{"formula": "freestanding (111)-oriented film of cubic HfO2 (P-43m, 5 cation layers thick)", "case": "at -4.5% biaxial strain, bare, held to its symmetry", "xc": "one-shot HSE06 on r²SCAN+rVV10 orbitals and geometries", "remark": "this method missed its lab check; keeps its phase only while its symmetry is held; the k-mesh can miss a band edge", "ionisation energy I from bulk E_v at the surface with positive bound charge [eV]": 8.64, "ionization energy from the bulk VBM at the negative polar surface [eV]": 8.26}
{"formula": "t-ZrO2 (110) slab in vacuum (P42/nmc, 5 cation layers)", "case": "indices defined for lattice constants 3.6, 3.6, 5.2 Å, nothing adsorbed, not allowed to lower its symmetry", "xc": "HSE06 on r²SCAN+rVV10 geometries", "remark": "not checked against measurements; keeps its phase only while its symmetry is held; the k-mesh can miss a band edge", "energy from the valence band maximum to the vacuum level (average of both surfaces) [eV]": 8.12, "χ (mean of both faces) [eV]": 3.47, "calculated band-gap energy (counting any surface states) [eV]": 4.65}
{"formula": "unsupported 8-cation-layer (011) slab cleaved from ferroelectric o-Hf0.5Zr0.5O2 (Pca21)", "case": "polar axis along c, alternating Hf and Zr planes, 1 OH⁻ adsorbed on the positive surface and 1 H⁺ on the negative surface per 37 Å² cell", "xc": "r²SCAN+rVV10", "remark": "not checked against measurements; sensitive to the arrangement of H; the k-mesh can miss a band edge", "ionization energy at the positive polar face [eV]": 7.03, "ionization potential (IP) of the negative polar face [eV]": 5.78, "electron affinity of the positive polar surface [eV]": 3.05, "P− surface electron affinity [eV]": 1.80, "calculated band-gap energy (counting any surface states) [eV]": 3.97}